We ran DFT-r2SCAN on MoP in P-6m2, #187 (+1% biaxial strain in the (11-20) plane) and found that its resistivity at 300 K is 11.8 μΩ cm.
When RhRu₇ in P-6m2, #187 is calculated with DFT-r2SCAN, the resistivity at 300 K is 8.5 μΩ cm.
When Ag₂CuSn in Imm2, #44 is calculated with DFT-r2SCAN, the resistivity at 300 K is 10.5 μΩ cm.
We ran DFT-PBEsol on Al₂NbRh in P4/mmm, #123 and found that its resistivity at 300 K is 12.1 μΩ cm.
We ran DFT-r2SCAN on Ge₂MgRh₂Y in P-3m1, #164 and found that its resistivity at 300 K is 19.5 μΩ cm.
We ran DFT-r2SCAN on NbSi₂Ta₂Zr in Fmm2, #42 and found that its resistivity at 300 K is 34.2 μΩ cm.
When ordered MgHf₀.₅Zr₀.₅Au₂ in P4/mmm, #123 is calculated with DFT-PBEsol, the resistivity at 300 K is 24.9 μΩ cm.
We ran DFT-r2SCAN on AlAu₂Ca in P6₃/mmc, #194 and found that its resistivity at 300 K is 14.3 μΩ cm.